DFT results

Formula  Symmetry  System  Method  Remark  Result
ordered Ge0.5Sn0.25Si0.25O2  Pmmm, no. 47  -  r2SCAN  -  orientationally averaged effective hole mass (harmonic average) 1.493 m₀
Ga2AlP2As  Cm, no. 8  -  PBEsol  -  orientationally averaged effective hole mass (harmonic average) 0.215 m₀; VRH shear modulus G 47.42 GPa; Hill Young's modulus EH 118.9 GPa
ordered W0.5Mo0.5Se2  Pmma, no. 51  isolated sheet, 2 layers  r2SCAN+rVV10  -  orientationally averaged effective hole mass (harmonic average) 1.345 m₀
ordered AlSb0.5P0.5  P-4m2, no. 115  -  PBEsol  -  orientationally averaged effective hole mass (harmonic average) 0.236 m₀; largest normal-mode wavenumber at the simulation cell's Brillouin-zone center 385.2 1/cm; mixing energy relative to AlSb and AlP in the F-43m structure 66.93 meV/atom
NaPd2O3  R-3m, no. 166  -  SCAN  doubtful: the gap is so narrow that the bands may be inverted  orientationally averaged effective hole mass (harmonic average) 1.080 m₀
Li9PN2  R-3m, no. 166  -  PBEsol  -  orientationally averaged effective hole mass (harmonic average) 1.104 m₀; VRH shear modulus G 22.17 GPa; Hill Young's modulus EH 56.61 GPa; largest normal-mode wavenumber at the simulation cell's Brillouin-zone center 716.1 1/cm; Poisson's ratio (Hill) 0.277; longitudinal wave speed cL in a polycrystal 7.588 km/s
Be2Zn3SeSTe3  Pm  -  revPBE  -  orientationally averaged effective hole mass (harmonic average) 0.290 m₀
CrOCl  Pmmn  sheet, 1 layer  rev-vdW-DF2  -  orientationally averaged effective hole mass (harmonic average) 0.633 m₀; largest local spin magnetic moment μ_spin 2.831 μB